Computed values

At the r2SCAN meta-GGA level, a F_O-C_Al pair in α-alumina (space group No. 167) (charge +2, C1 symmetry, atom: the defect's C, with 3 O as neighbours) shows an Einstein wavenumber ν̃_E in the stiffest direction with the remaining atoms held fixed of 1242 1/cm, an Einstein wavenumber along the intermediate principal axis (all other atoms fixed) of 1220 1/cm and a single-atom vibrational frequency in the softest direction with all other atoms frozen of 729 1/cm.
At the r2SCAN meta-GGA level, a Si_Ga-N_O pair in IGZO (space group No. 10) (Ga and Zn ordered in rows, charge +2, C1 symmetry, atom: the defect's N, with 1 O, 1 Si, 1 Ga and 1 Zn as neighbours) shows an Einstein wavenumber ν̃_E in the stiffest direction with the remaining atoms held fixed of 755 1/cm, an Einstein wavenumber along the intermediate principal axis (all other atoms fixed) of 528 1/cm and a single-atom vibrational frequency in the softest direction with all other atoms frozen of 495 1/cm.